formula, symmetry, system, functional, remark, isotropic ⁶⁷Zn hyperfine coupling a [MHz], axial ⁶⁷Zn hyperfine coupling b (A∥ = a + 2b) [MHz]
wurtzite ZnO, P6₃mc, "V_{Zn}, charge +1, spin 3/2, about C3v symmetry, nucleus: Zn with 4 O at 1.96 to 1.98 Å, 4.84 Å from the atom with the most spin, mean of 6 alike", HSE06, the isotropic part lacks core polarization, -0.53, 0.09